First-principles data

Compound & Case & Method & Cation total energy change from the neutral's equilibrium geometry to its own (a weakly bound complex of fragments) [eV] \\
\hline
gaseous ZnCl2(SMe2) & name: dichloro(dimethyl sulfide)zinc & ωB97M-V//ωB97X-D3(BJ) & -0.96 \\